First-principles data

InGa4Sb5 (R3m), at 1.5 GPa by HSE12s => calculated minimum direct band gap 0.667 eV
Cs2TiBr5I (I4mm) by HSE06 hybrid DFT => calculated minimum direct band gap 2.399 eV, directional harmonic mean hole mass ⟨1/mh*⟩⁻¹ 1.001 m_e
Li2CaGeSe2S2 (Fmm2) by r2SCAN meta-GGA => calculated minimum direct band gap 2.034 eV
ScAlN2 (R3m), -3% biaxial strain in the (11-20) plane by HSE06 hybrid DFT => calculated minimum direct band gap 4.290 eV